DFT results

At the r²SCAN level, GeS2Sr (Pm) shows a CBM effective mass of 0.44 m₀.
According to r²SCAN, ordered Ba0.8Sr0.2Te (R-3m) has a CBM effective mass of 0.39 m₀.
According to PBEsol, CsRbSbF5 (Amm2) has a CBM effective mass of 1.17 m₀.
According to r2SCAN+D4, AlGaTe5 (I-4) has a CBM effective mass of 0.43 m₀.
According to PBEsol, Sr2CaBN3 (P4/mmm) has a CBM effective mass of 0.29 m₀.
According to r²SCAN, K2PbSTe (P21/m) has a CBM effective mass of 0.39 m₀.
According to PBEsol, InPSi (R3m) (remark: doubtful) has a CBM effective mass of 0.18 m₀.
According to WC, CaCd2Cs2S4 (C2/m) has a CBM effective mass of 0.27 m₀.
At the r²SCAN level, HfNb2O8Sr (C2/m) shows a CBM effective mass of 1.03 m₀.
At the mBEEF level, Br3F2NbRb2Se (Fmm2) shows a CBM effective mass of 2.28 m₀.
At the HSE06 level, ordered Ga0.5Al0.5Sb (Pmc21) (remark: doubtful) shows a CBM effective mass of 0.15 m₀.
At the r²SCAN level, AlB2PAs2 (Imm2) shows a CBM effective mass of 0.36 m₀.